Simulation summary

MACE-MPA-0 (machine-learned potential) predicts that ε-indium sulphide ((0001) plane strained biaxially by +2.4%) has a strain energy of 10.86 meV atom⁻¹ and a half-trace of the in-plane stress tensor (compression negative) of 3.095 GPa.